Simulation summary

According to ωB97X-D3(BJ), the gas-phase oxidative addition Pt(CH3)2(CO)2 + HBr → PtH(CH3)2Br(CO)2 (remark: the path may end in a higher isomer of the product) has a q(Pt) (Hirshfeld, product) of 0.41 e.